## magnesium monoxide (MgO) (Fm-3m), lithium–nitrogen complex (Li_Mg–N_O), charge +1, spin 1/2, about C1 symmetry, nucleus: Mg with 5 O at 2.04 to 2.12 Å and 1 N at 2.32 Å, 2.32 Å from the atom with the most spin, mean of 2 alike
r2SCAN on HSE06 geometries results
remark: this charge is never the stable one
CQ(²⁵Mg): 6.14 MHz
Voronoi atomic spin population ρ: 0.024 electrons